Calculated properties

formula  symmetry  functional  result
ZnCd4Se4S  #1  PBEsol  formation energy -0.59 eV/atom
In5P3As2  #166  r²SCAN  volume 21.6 A^3/atom